Computed values

SiC (P6₃) by a calculation of effective masses (r2SCAN on HSE06's structure, without spin-orbit coupling) → magnitude of the exchange splitting of the conduction band edge 0.00 eV, energy separation to the next conduction band at the CBM 1.24 eV, minimum VB1–VB2 splitting over states near the VBM 0.21 eV, hole effective mass in the lightest direction 0.32 m₀, m_h* along the heaviest direction 1.47 m₀, energy separation between the VBM and the opposite-spin valence band edge 0.00 eV; vs observed: SiC (phase not stated): hole mass 1 m_e
NaLi₅MgTe₄ (R3m) by DFT (r2SCAN) → magnitude of the exchange splitting of the conduction band edge 0.00 eV, energy separation to the next conduction band at the CBM 1.07 eV, minimum VB1–VB2 splitting over states near the VBM 0.00 eV, hole effective mass in the lightest direction 0.85 m₀, energy separation between the VBM and the opposite-spin valence band edge 0.00 eV, splitting between the top two valence bands at the VBM 0.00 eV